First-principles data

We ran PBEsol on a (001) slab of γ-MnO<sub>2</sub> (space group C2/m, monoclinic) (thickness t = 15.0 Å) (remark: not the ground state) and found that its net magnetization is 1.0 Bohr magnetons per atom. We ran PBEsol+U on the (110) surface of HoNiBi (space group F-43m) (4.5 Å film) and found that its net magnetization is 1.4 Bohr magnetons per atom. When a (001) slab of Ni<sub>2</sub>Co<sub>5</sub> (space group C2/m, monoclinic) (thickness t = 16.2 Å) is calculated with PBEsol, the net magnetization is 1.4 Bohr magnetons per atom. We ran HSE06 on a (100) slab of Ga<sub>2</sub>Ni<sub>5</sub>Fe (space group I4/mmm, tetragonal) (thickness t = 5.5 Å) and found that its net magnetization is 0.7 Bohr magnetons per atom. When a (100) slab of Mn<sub>2</sub>La<sub>3</sub>N<sub>5</sub> (space group Immm, orthorhombic) (thickness t = 5.4 Å) is calculated with HISS (remark: not the ground state), the net magnetization is 0.5 Bohr magnetons per atom. When a (0001)-oriented film of Mo<sub>2</sub>Ta<sub>5</sub> (approximately 13 Å thick, {111} in cubic notation, with vanadium replacing the outermost tantalum) is calculated with vdW-DF-C09, the net magnetization is 0.2 Bohr magnetons per atom. We ran r²SCAN on a (101) slab of AlCr<sub>4</sub>V (space group P4/mmm, tetragonal) (thickness t = 8.2 Å) (remark: doubtful: the run may have ended in a false, metastable or unconverged electronic or spin state) and found that its net magnetization is 0.2 Bohr magnetons per atom. We ran r²SCAN on Ag<sub>14</sub>NiCo (space group Cmmm, orthorhombic) and found that its net magnetization is 0.1 Bohr magnetons per atom. We ran r²SCAN on VTaTi<sub>2</sub>O<sub>8</sub> (space group Imm2, orthorhombic) and found that its net magnetization is 0.2 Bohr magnetons per atom. When Pt2Co4NiAl7 (space group Pm) is calculated with TPSS, the net magnetization is 0.2 Bohr magnetons per atom. We ran HSE06 on a (111) slab of ReRb<sub>2</sub>I<sub>6</sub> (space group Fm-3m, cubic) (thickness t = 6.5 Å) (remark: not the ground state) and found that its net magnetization is 0.3 Bohr magnetons per atom. We ran PBEsol+SOC on Ni<sub>2</sub>CoMgN (space group P4/mmm, tetragonal) and found that its net magnetization is 0.3 Bohr magnetons per atom.